[PBEsol on r2SCAN geometries] amorphous SiO₂ sandwiched between Mo(110) electrodes with 1.8 additional O atoms/nm², N on O's site (1.5 Å outside the electrode's outer plane; nearest its centre are N at 0.0 Å, Si at 1.7 Å and Mo at 2.1 Å) in a stack (remark: atoms' shifts narrowly missed their lab check; one small model of the interface; the stack has a lower, rebuilt form): Mo 3d ΔBE due to the defect (initial state, single atom, r = 3.7 Å from the defect centre) = -0.01 eV, Mo 3d ΔBE due to the defect (initial state, single atom, r = 3.8 Å from the defect centre) = 0.04 eV, O 1s ΔBE due to the defect (initial state, single atom, r = 4.1 Å from the defect centre) = -0.07 eV, Mo 3d ΔBE due to the defect (initial state, single atom, r = 4.2 Å from the defect centre) = 0.01 eV